Calculations on the initial uptake of bis(tert-butylimido)bis(dimethylamido)molybdenum after the inhibitor butanal (100 Pa; a layer with a one-molecule gap in each cell wherever it stays) on bare W(110) versus amorphous Si3N4 with 4.3 NH2 and 4.3 NH per nm² (precursor at 10 Pa) with transition-state theory on r2SCAN+rVV10 (no better than guessing on published processes) (remark: this method missed its lab check on sticking probabilities; first steps on ideal surfaces, not a film's selectivity; one patch of a glass that a learned potential made; the slab has a lower form; this approach missed its lab check on selectivity; uptake on W(110) is rough) yield a log10 uptake rate on W(110) minus log10 uptake rate on Si3N4 at 150 °C of -14.6 and a log10 uptake rate on W(110) minus log10 uptake rate on Si3N4 at 250 °C of -12.2.